* Mn [No. 223]: PBEsol+DMFT highest long-lived on-site d-electron moment in the paramagnetic (PM) phase 0.598 μ_B, largest instantaneous d-shell magnetic moment 2.094 μ_B, quasiparticle mass enhancement factor m*/mb 1.735
* NbFeRh6 [P4/mmm]: PBEsol+DMFT highest long-lived on-site d-electron moment in the paramagnetic (PM) phase 2.716 μ_B, largest instantaneous d-shell magnetic moment 2.917 μ_B
* Co2CaSi2 [No. 139]: PBEsol+DMFT highest long-lived on-site d-electron moment in the paramagnetic (PM) phase 0.079 μ_B, largest instantaneous d-shell magnetic moment 1.347 μ_B, quasiparticle mass enhancement factor m*/mb 1.206
* Mn2Cu2Ca3As4 [No. 164], neutral copper vacancy defect, calculated in a cell of 33 atoms: PBEsol+DMFT highest long-lived on-site d-electron moment in the paramagnetic (PM) phase 3.905 μ_B, largest instantaneous d-shell magnetic moment 4.004 μ_B
* Fe3Ta2Ti [No. 123], neutral iron vacancy defect (14-fold site), calculated in a cell of 24 atoms: PBEsol+DMFT highest long-lived on-site d-electron moment in the paramagnetic (PM) phase 0.926 μ_B, largest instantaneous d-shell magnetic moment 1.871 μ_B
* Ru2NaKO6 [No. 15], strontium-on-potassium substitution, 1 in every 4 substituted: PBEsol+DMFT (remark: not the ground state) highest long-lived on-site d-electron moment in the paramagnetic (PM) phase 0.760 μ_B, largest instantaneous d-shell magnetic moment 1.581 μ_B
* Al3PdRh2Zr3 [No. 157]: PBEsol+DMFT highest long-lived on-site d-electron moment in the paramagnetic (PM) phase 0.040 μ_B, largest instantaneous d-shell magnetic moment 1.227 μ_B
* TiCo2Se3 [P21/m], sheet, 1 layer: PBEsol+DMFT highest long-lived on-site d-electron moment in the paramagnetic (PM) phase 1.225 μ_B, largest instantaneous d-shell magnetic moment 1.739 μ_B, quasiparticle mass enhancement factor m*/mb 3.156
* Fe3Ge [Pm-3m]: PBEsol+DMFT highest long-lived on-site d-electron moment in the paramagnetic (PM) phase 1.759 μ_B, largest instantaneous d-shell magnetic moment 2.312 μ_B
* Al2NiCoIr2Hf2 [No. 115], platinum-on-iridium substitution (site 1 of 2), 1 in every 8 substituted: PBEsol+DMFT highest long-lived on-site d-electron moment in the paramagnetic (PM) phase 0.773 μ_B, largest instantaneous d-shell magnetic moment 1.534 μ_B
* Bi2Ti2Sr2OF2 [No. 139]: PBEsol+DMFT highest long-lived on-site d-electron moment in the paramagnetic (PM) phase 0.313 μ_B, largest instantaneous d-shell magnetic moment 1.519 μ_B, quasiparticle mass enhancement factor m*/mb 1.420
* Pd3Fe (100) surface [No. 139], 5.8-Å-thick slab: PBEsol+DMFT highest long-lived on-site d-electron moment in the paramagnetic (PM) phase 3.093 μ_B, largest instantaneous d-shell magnetic moment 3.175 μ_B
* Ga2CuRh4Cr [No. 123]: PBEsol+DMFT highest long-lived on-site d-electron moment in the paramagnetic (PM) phase 2.930 μ_B, largest instantaneous d-shell magnetic moment 3.267 μ_B
* FeTlNa2O4 [No. 10], neutral oxygen vacancy defect (6-fold site), calculated in a cell of 32 atoms: PBEsol+DMFT highest long-lived on-site d-electron moment in the paramagnetic (PM) phase 4.738 μ_B, largest instantaneous d-shell magnetic moment 4.762 μ_B
* LaVO4 [P21/c], P substituting for O (site 2 of 4), 1 in 16: PBEsol+DMFT highest long-lived on-site d-electron moment in the paramagnetic (PM) phase 0.876 μ_B, largest instantaneous d-shell magnetic moment 1.689 μ_B
* BaFeNiP2O8 [R3]: PBEsol+DMFT highest long-lived on-site d-electron moment in the paramagnetic (PM) phase 3.838 μ_B, largest instantaneous d-shell magnetic moment 3.858 μ_B